r2SCAN run on Hf2MnTl2S6 [#12] finished: electron effective mass along [100] = 0.46 mₑ, out-of-plane (⊥ ab) electron effective mass m* = 2.0 mₑ, electron m* (∥ b) = 2.1 mₑ
r²SCAN shifted to the HSE06 gap run on CaSr4F10 [#87] finished: refractive index in the long-wavelength limit = 1.46, optical permittivity ε_opt = 2.13, 589 nm refractive index = 1.47, Δn (long-wavelength limit) = 0.000, birefringence value (Δn) at λ = 589 nm = 0.000, νd = 110